Calculated properties

r2SCAN+rVV10 run on bare monoclinic ZrO2(-111), surface Zr atom (bonded to 6 O, and to F of the adsorbate; 1.1 Å below the adsorbate-free surface's top heavy atom) beside intact adsorbed CHF3, coverage 0.75 per nm² finished: distance from Zr to its nearest bonded O neighbour = 2.03 Å, Zr-O bond length (max) = 2.26 Å, bond length between surface Zr and adsorbate F = 2.54 Å